Computed values

At the r²SCAN on r²SCAN+rVV10 geometries level, a surface Cu atom (bonded to H and 9 Cu; level with the adsorbate-free surface's top heavy atom; one of 3 alike) beside reacted SiH3Cl (split into ClH2Si (on Cu) and H (on Cu)) on pristine Cu(111) (1.14 nm⁻² coverage) (remark: other products may be lower) shows a ground-state Bader charge of Cu of 0.09 e and an atoms-in-molecules (AIM) charge on Cu with the core vacancy present and its charge counted of 0.59 e.